Calculations on Hf3NbN4 in R-3m, no. 166 with DFT-r2SCAN yield a volume of 11.4 Å³ per atom.
Calculations on Sb substituting for Bi in BiTaO4 in Pnc2 (1 in 4) with r2SCAN+D3(BJ)-ATM yield a substitution energy of 0.40 eV.
With MACE-MPA-0 (machine-learned potential), we obtain for TaNbAu in Ima2 a volume of 18.4 Å³ per atom.
With DFT-HSE06, we obtain for the (101) surface of V2MoAu in P4/nmm, no. 129 (9.0 Å thin film) a work function of 4.05 eV.
With DFT-r2SCAN, we obtain for the (110) surface of Fe2PtPdNi2 in P4/mmm, no. 123 (11.1 Å thin film) a surface energy of 2.01 J/m².
Calculations on Ti4VAl2C3 in R3m, no. 160 with DFT-HSE06 yield a density of states within about 0.4 eV of the Fermi level of 0.301 states/eV per atom.
With MACE-MPA-0 (machine-learned potential), we obtain for the (100) surface of ZrAu3 in Pmmn, no. 59 (4.8 Å thin film) a surface energy of 0.91 J/m².
Calculations on a 2D slab of ZrSn3S7Se in Pm, no. 6 (number of layers: 2) with HISS yield a computed band gap of 1.50 eV.